We ran PBEsol on orthorhombic ZnMg2SiO5 (Cmme, No. 67) (remark: doubtful: it includes the strain energy of another functional's geometry) and found that its enthalpy of formation is -2.45 eV atom⁻¹.
When orthorhombic intermetallic TiNbMo2 (Imm2, No. 44) is calculated with r²SCAN, the enthalpy of formation is -0.13 eV atom⁻¹.
We ran PBEsol on substitutional B on the C site in trigonal Ta4CN (P-3m1, No. 164) (substituted fraction x = 1/4) (remark: doubtful) and found that its substitutional energy is 0.44 eV.
When a (10-10) thin film of intermetallic NaHg2 (≈14-Å-thick layer) is calculated with r²SCAN, the calculated band gap is 0.00 eV.
When rhombohedral Ta2BP(11-20) surface (R-3m, No. 166) (thickness t = 10.0 Å) is calculated with SevenNet-0 (machine-learned potential), the E_surf is 2.38 J/m².
We ran r²SCAN on tetragonal ordered Hf0.25Ti0.75O2 (I-42m, No. 121) and found that its volume per atom is 10.2 Å³/atom.
We ran PBEsol on a sheet of InS (P63/mmc) (1 layer) and found that its conduction band minimum below the vacuum level is 4.55 eV.
When orthorhombic intermetallic Co4Pt3Pd (Cmmm, No. 65) is calculated with EAM (force field), the Voigt–Reuss–Hill shear modulus is 66.41 GPa, the VRH-averaged elastic modulus E is 181.6 GPa and the Poisson's ratio (Voigt–Reuss–Hill average) is 0.367.
We ran PBE+D3(BJ) on a neutral Bi-on-S antisite in demicheleite-(I) (BiSI) (Pnma) (24-atom cell) and found that its total magnetization of the cell is 1 Bohr magnetons and its largest atomic spin magnetic moment is 0.115 Bohr magnetons.
We ran PBE on monoclinic iridium ditelluride(100) surface (C2/m, No. 12) (thickness t = 10.1 Å) and found that its electronic DOS in a window of about ±0.2 eV centered on the Fermi energy is 0.513 states/eV per atom.
We ran PBEsol on B2 ZnGd(110) surface (thickness t = 5.0 Å) and found that its magnetic moment is 3.84 μ_B/atom.
When a neutral vacant Rb site in hexagonal perovskite rubidium nickel chloride (30-atom cell, chemical potentials of the pure elements) is calculated with PBEsol (remark: doubtful: it includes the strain energy of another functional's geometry), the energy of formation is 4.47 eV.
When monoclinic ordered Ga0.75Al0.25P0.5As0.5(010) surface (Cm, No. 8) (thickness t = 5.9 Å) is calculated with RPBE, the conduction band minimum below the vacuum level is 4.76 eV.
When a neutral Ti self-interstitial in hexagonal Ti2BSn (P63/mmc, No. 194) (32-atom cell, chemical potentials of the pure elements) is calculated with PBEsol, the energy of formation is 4.26 eV.
We ran PBEsol on a 2D slab of tungsten diselenide and found that its conduction band minimum below the vacuum level is 3.46 eV.
We ran PBE on orthorhombic tungsten molybdenum carbide WMoC(010) surface (Pna21, No. 33) (thickness t = 6.1 Å) and found that its E_surf is 3.11 J/m².
When orthorhombic tungsten titanium oxide WTiO4 (Pmmm, No. 47) is calculated with PBEsol, the electronic DOS in a window of about ±0.4 eV centered on the Fermi energy is 0.448 states/eV per atom.
When orthorhombic intermetallic SrPd3Pt2 (Cmmm, No. 65) is calculated with r2SCAN+rVV10 (remark: doubtful: it includes the strain energy of another functional's geometry), the mixing energy relative to SrPt5 and SrPd5 in the P6/mmm structure is -38.83 meV atom⁻¹.
We ran HSE06 on the (111) surface of diamond (carbon) (H-capped slab of thickness 16.4 Å) and found that its conduction band minimum below the vacuum level is 0.86 eV.
We ran PBE on a 2D slab of ordered SnSe0.5S1.5 and found that its lattice constant a is 7.484 Å and its height difference Δz between the highest and lowest atoms is 3.286 Å.
When luzonite-type In0.25Ga0.75P (P-43m, No. 215) is calculated with PBEsol, the density is 4.349 g/cc, the mean nearest-neighbour (NN) spacing is 2.389 Å, the lattice constant a is 5.551 Å, the mean In–neighbor distance (4 nearest neighbors) is 2.502 Å and the mean Ga–neighbor distance (4 nearest neighbors) is 2.373 Å.
We ran PBEsol on L10 iron platinum(101) surface (thickness t = 6.5 Å) and found that its magnetic moment is 1.68 μ_B/atom.
We ran PBEsol on the (010) surface of Ta3Mo2 (Fmmm) (4.6 Å film) and found that its mean nearest-neighbour (NN) spacing is 2.637 Å, its film thickness measured between the outermost atomic centers is 2.264 Å and its min. internuclear distance is 2.499 Å.
We ran LDA on rhombohedral ordered Ga0.5Al0.5Sb0.25As0.75(11-20) surface (R3m, No. 160) (thickness t = 8.3 Å) and found that its E_vac − E_VBM is 5.10 eV.